Calculated properties

compound	symmetry	system	method	remark	result
orthorhombic ScZnRhO₄	Imma, No. 74	neutral Zn antisite on the Sc site, 28-atom cell	r2SCAN	-	average outward breathing displacement of the defect's nearest neighbours 0.002 Å; maximum atomic displacement in the host lattice 0.067 Å
tetragonal KAgF₄	I4/mcm, No. 140	neutral K vacancy defect, 24-atom cell	DD-r2SCANH	-	calculated energy gap between occupied and unoccupied states 2.515 eV; net spin magnetic moment per cell 1 μB; highest spin moment of any atom 0.857 μB
Ca2AlTaO6	P21/c	(010) surface, 10.8 Å film	HSE06	-	ionization potential 6.88 eV
rhombohedral Ag₆TeO₆	R-3, No. 148	-	HISS	-	calculated width of the largest electronic gap close to E_F 1.854 eV; calculated energy gap between occupied and unoccupied states 1.854 eV
monoclinic IrCu₂In₃	C2/m, No. 12	-	vdW-DF	-	DOS near E_F (about ±0.4 eV) 0.326 states/eV per atom
Cr2WMoC4	Pmm2	neutral Cr vacancy (site 1 of 2), 32-atom cell, from the pure elements	r2SCAN+rVV10	-	energy of formation 5.68 eV
BeZnTeS	Cm	-	DD-RSH-CAM	-	calculated VBM–CBM gap 2.63 eV
Zr2Co2Sn	Cmmm	(100) surface, 7.7 Å film	PBEsol	-	DOS near E_F (about ±0.2 eV) 0.782 states/eV per atom
trigonal Ca₃LaZn₈	P3, No. 143	neutral Ca vacancy defect (next to 1 Ca, 3 La and 12 Zn), 36-atom cell, from the pure elements	PBEsol	-	energy of formation 1.20 eV
rutile GeO2	P42/mnm	Zn substituting for Ge, 1 in 16	HSE06	doubtful: it includes the strain energy of another functional's geometry	substitutional energy 6.24 eV
tetragonal CaFAt	P4/nmm, No. 129	two-dimensional crystal, 2 layers	rVV10	-	cleavage energy 0.32 J m⁻²
tetragonal Ir₂Ni₄In₂C	P4/mmm, No. 123	neutral C vacancy defect, 36-atom cell	r2SCAN	-	average outward breathing displacement of the defect's nearest neighbours -0.040 Å; maximum atomic displacement in the host lattice 0.132 Å
HfNi2As2	P-3m1	-	MACE-MPA-0 (machine-learned potential)	-	G_Hill 28.50 GPa; isotropic Young's modulus in the Voigt–Reuss–Hill (VRH) scheme 80.02 GPa; elastic stiffness constant C11 224.1 GPa; elastic stiffness constant C12 111.4 GPa; elastic stiffness constant C13 97.14 GPa; elastic stiffness constant C33 195.8 GPa
La2Rh2Au	P4/mbm	-	SevenNet-l3i5 (machine-learned potential)	-	wavenumber of the lowest-lying optical phonon at the Brillouin zone centre (negative if imaginary) 49.16 cm⁻¹
rhombohedral Nb₂AuC	R-3m, No. 166	neutral Nb vacancy defect, 28-atom cell	r2SCAN	-	DOS near E_F (about ±0.4 eV) 0.469 states/eV per atom
orthorhombic BaTeI (010)	Immm, No. 71	16.2 Å film	PBEsol	-	electron affinity 3.83 eV
ZrAuCu4	F-43m	neutral Zr vacancy, 24-atom cell, from the pure elements	PET-OMAD-S (machine-learned potential)	-	energy of formation 3.39 eV
tetragonal Co₂WSi₂ (100)	I4/mmm, No. 139	7.0 Å film	r2SCAN+rVV10	-	electron work function 5.09 eV
monoclinic In₂S₃	Cm, No. 8	-	r2SCAN	-	cell length a 6.856 Å; cell parameter along the b axis 12.07 Å; c-axis lattice parameter 3.969 Å
orthorhombic Ba₂Au₅As₃	C222, No. 21	-	r2SCAN	-	DOS near E_F (about ±0.4 eV) 0.294 states/eV per atom
SrCu2Si2	I4/mmm	Ag substituting for Cu, 1 in 10	r2SCAN	-	substitutional energy 0.34 eV
tetragonal Mg₂Ir₅AlB₂	P4/mbm, No. 127	-	LDA	-	DOS near E_F (about ±0.4 eV) 0.309 states/eV per atom
monoclinic Pb₃Sn₃SeTe₅	P2/m, No. 10	-	HSE06	-	calculated energy gap between occupied and unoccupied states 0.148 eV
trigonal SrZrTeO₆	P312, No. 149	neutral interstitial Li, 27-atom cell, from the pure elements	HSE06	doubtful: it includes the strain energy of another functional's geometry	energy of formation -0.82 eV
KCaBrI2	P21/m	(010) surface, 9.1 Å film	HSE03	-	calculated VBM–CBM gap 4.54 eV
Ni4PdSn	P-1	-	PET-OMat-S (machine-learned potential)	-	average volume per atom 13.0 Å³ per atom
In3GaTeSe3	Pm	sheet, 1 layer	r2SCAN+D3(BJ)	doubtful	electron affinity 3.83 eV
tetragonal PuOI	P4/nmm, No. 129	two-dimensional crystal, 2 layers	rev-vdW-DF2+SOC	-	highest spin moment of any atom 4.611 μB; max. abs. orbital moment on a single atom 3.007 μB
BaScB2O6	R-3	-	OFR2	-	DOS near E_F (about ±0.4 eV) 0.473 states/eV per atom
monoclinic MgZnGeSiO₆	Cc, No. 9	-	r2SCAN	-	ρ 4.335 g/cc; mean nearest-neighbour distance 1.744 Å; cell length a 9.730 Å; cell parameter along the b axis 9.055 Å; c-axis lattice parameter 5.200 Å; conventional-cell β 106.7 deg
trigonal Mg₃NiIn₃Ge₂	P31m, No. 157	neutral In vacancy defect, 27-atom cell	r2SCAN	-	average outward breathing displacement of the defect's nearest neighbours 0.004 Å; maximum atomic displacement in the host lattice 0.203 Å
rhombohedral InGaZnO₄	R3m, No. 160	substitutional Nb on the In site, 1 in 4	HSE06	doubtful: it includes the strain energy of another functional's geometry	substitutional energy -0.64 eV